According to PBEsol on r2SCAN+rVV10 geometries, the short-circuited Rh/o-Hf0.5Zr0.5O2/Rh heterostructure (polar Pca2_1 phase, all layers (111)-oriented) (6 cation planes thick, ordered alloy, fcc Rh strained to fit the film, abrupt single-domain model, polarization counted from cubic fluorite, with 1/2 H added for each outermost cation at its top interface) (remark: not checked against measurements) has an interface-averaged electron Schottky barrier in the up-polarized state minus that in the down-polarized state of -0.05 eV and an energy difference between polarization states (up minus down) of -0.20 J/m^2.